{"compound": "reaction Mo((CH3)3CN)2(HN(CH3)2)(N(CH3)2)(NH)* → Mo((CH3)3CN)2(N(CH3)2)(NH)* + HN(CH3)2* on Mo/N-terminated β-Mo2N(001)", "method": "rev-vdW-DF2", "Mo-N bond length in the transition state (breaking bond) [angstrom]": 2.91, "rigid-slab imaginary frequency at the first-order saddle point, given as a positive number [1/cm]": 66, "net Bader charge on the adsorbate in the activated complex [e]": -1.58, "E_ZPE(TS) − E_ZPE(IS) [eV]": -0.03}